Calculations on Ru2CoCuAl8 in P4/mmm with DFT (r2SCAN) yield a V/N of 16 Å³/atom.
Calculations on monoclinic Pb$_{5}$SnGe$_{6}$Si$_{8}$ in Pm with PET-MAD-S 1.6 (machine-learned potential) yield a V/N of 27 Å³/atom.
Calculations on SnGe3S2Te2 in Pm with SevenNet-l3i5 (machine-learned potential) yield a V/N of 27 Å³/atom.
With MACE-MPA-0+D3(BJ) (machine-learned potential), we obtain for BaCaZr2O6 in Fm-3m a V/N of 15 Å³/atom.